Computed values

Crystal  Method  d_min(adatom–C) at the saddle point of the lowest-energy hopping path [Å]  Perpendicular height at the transition state for the most favourable hop, referenced to the clean surface's highest atom [Å]  Bader charge in the transition state (TS) of the easiest hop [e]  Adatom local spin magnetic moment, magnitude, by Hirshfeld analysis at the saddle of the minimum-barrier hop [μ_B]
Ni/TiC(100) (single adatom, bare surface)  r2SCAN+rVV10  1.80  1.60  0.04  0.00